Crystal  System  Theory  Remark  Quadrupole coupling C_Q of ¹⁷O [MHz]  Field-gradient asymmetry η
amorphous InGaZnO₄ (a-InGaZnO₄)  O atom (bonded to 2 In and 1 Zn at 1.96 to 2.08 Å), defect-free, quenched sample 3  r2SCAN meta-GGA  such values missed their lab check; a learned potential made the glass  5.59  0.06